At the r²SCAN+rVV10 level, the reaction BuSH → SBu* + H* (by S-H scission, opening one of the surface's Si-O bonds; BuSH = butanethiol) on amorphous SiO2 with 4.1 Si-CH3 groups/nm² (lateral cell area: 1.45 nm²) (remark: one patch of a glass that a learned potential made; the slab may have a lower form) shows a H–O separation at the saddle point for the bond that forms of 1.23 Å, a S–Si separation at the saddle point for the bond that forms of 2.35 Å, a d_TS(S–H) of the bond cleaved in the reaction of 1.60 Å, a d_TS(O–Si) of the bond cleaved in the reaction of 1.84 Å, a lower bound on the imaginary frequency along the reaction coordinate at the transition state of 962 cm⁻¹ and a ZPE correction to the transition-state energy, relative to the separated reactants of -0.04 eV.